First-principles data

[transition-state theory on RPBE with r2SCAN+rVV10's prefactor] single Pt atom adsorbed on the Cu(100) surface at a biaxial tensile strain of 1.5% (remark: not checked against measurements): hopping rate per path in the easiest direction at 25 °C = 0.00023 s⁻¹, hopping rate per path in the easiest direction at 100 °C = 0.39 s⁻¹, hopping rate per path in the easiest direction at 250 °C = 1800 s⁻¹, hopping rate per path in the easiest direction at 400 °C = 200000 s⁻¹
[PBEsol ΔSCF on HSE06 geometries] HfO2 on InGaZnO4 (both amorphous), Ga atom (bonded to 4 O at 1.82 to 1.90 Å; 2.9 Å from the defect's centre; 6.9 Å into the amorphous InGaZnO4 from the interface) at an O vacancy (charge +2; 5.2 Å into the amorphous InGaZnO4 from the interface) in a stack (remark: atoms' shifts narrowly missed their lab check; one small model of the interface; includes a wider rearrangement of the stack; atoms move off their sites): Ga 2p binding energy shift with respect to the same atom without the defect = -0.15 eV, Ga 2p core-level shift in the initial-state approximation, with respect to the same atom in the absence of the defect = -0.14 eV, screening part of the defect-induced Ga 2p core-level shift (same atom, with vs. without the defect) = -0.01 eV
[transition-state theory on HSE06-D3(BJ)//r2SCAN+rVV10] amorphous Al2O3 with 7.2 OH/nm², trichloro(cyclopentadienyl)hafnium adsorbed, supercell area of 1.11 nm² (remark: not checked against measurements; includes a surface proton's move; one patch of a glass that a learned potential made; the slab has a lower form): Arrhenius activation energy Ea,des for desorption of the intact molecule, T = 250 °C = 1.92 eV, log10(k_des/s⁻¹) for molecular desorption at 150 °C = -4.0, log10(k_des/s⁻¹) for molecular desorption at 250 °C = 0.4, log10(k_des/s⁻¹) for molecular desorption at 350 °C = 3.4, log10(k_des/s⁻¹) for molecular desorption at 450 °C = 5.5
[r²SCAN] InGaZnO4 in the amorphous phase, O atom (bonded to 1 In, 1 Ga and 2 Zn; 3.30 Å from the defect) at an O vacancy (charge +2; the missing O was bonded to 3 In and 1 Ga; nearest metals In at 2.2 Å, Ga at 2.4 Å, In at 2.4 Å, In at 2.6 Å and Ga at 3.4 Å) (remark: not checked against measurements; a learned potential made the glass; without the cell's charged background, about 0.2 eV higher per unit of positive charge; with the core hole its sign may differ): initial-state ΔBE(O 1s) vs. the O mean in the defect-free film = 0.29 eV, defect-induced initial-state shift in the O 1s binding energy of the same atom = 0.26 eV
[a mean-field microkinetic model on optB88-vdW//rev-vdW-DF2 (worse than guessing on published processes)] Ru growth on Ru(0001) by thermal ALD with sequential exposures to (p-cymene)(trimethylenemethane)ruthenium and N2H4, doses: 10 Pa for 2 s then 100 Pa for 10 s, with 5 s purges, cymene: p-cymene, tmm: trimethylenemethane (remark: this model missed its lab check; the model has no sink for the precursor's carbon, so any that stays limits growth; no sign that the precursor is stable): upper edge of the ALD window within the scanned range of 50 to 400 °C = 400 °C
[RPBE ΔSCF on r2SCAN+rVV10 geometries] bare NiAl(110), C atom (bonded to 3 H and Si; one of 3 alike) of intact adsorbed SiMe3(OMe), coverage 1.08 per nm² (remark: not checked against measurements; the hole is probably overscreened in this small cell): core-level C 1s binding-energy shift (relative to C bonded to 3 H and Si in gaseous SiMe3(OMe), after adding the adsorbate-free surface's work function) = -0.39 eV
[r2SCAN+rVV10] freestanding TiO2 thin film with (001) surfaces and 3 cation layers derived from the orthorhombic α-PbO2-type structure (Pbcn), indexed with a = 4.5 Å, b = 5.5 Å, c = 4.9 Å, no adsorbates (remark: not checked against measurements): average bond length d_avg of surface O coordinated to 2 metal atoms = 1.85 Å, mean QTAIM charge of surface O with 2 nearest-neighbour cations = -1.09 e, average bond length d_avg of surface O coordinated to 3 metal atoms = 2.02 Å, mean QTAIM charge of surface O with 3 nearest-neighbour cations = -1.22 e
[transition-state theory on rev-vdW-DF2//r2SCAN+rVV10] amorphous HfO2 with 6.7 OH/nm², reaction pyrrole → NC4H4* + H* (by N-H scission), 10 Pa gas pressure, 1.19 nm² cell (remark: this method missed its lab check on sticking probabilities; a higher saddle may lie on the way; an approximate top, which may be no true saddle; one patch of a glass that a learned potential made; the product can fall back, so it assumes a further step that takes 1 s; with estimated vibrations): log10 of the net rate per site in s⁻¹ at 150 °C, ignoring competing reactions = -7.2, log10 of the net rate per site in s⁻¹ at 250 °C, ignoring competing reactions = -8.3, log10 of the net rate per site in s⁻¹ at 350 °C, ignoring competing reactions = -9.0, log10 of the net rate per site in s⁻¹ at 450 °C, ignoring competing reactions = -9.5